## CsPbRuBr6 in C2
r2SCAN+rVV10 results
saturation magnetization: 0.036 T

## Al2PuBr8 in C2/c
r2SCAN+rVV10 results
saturation magnetization: 0.19 T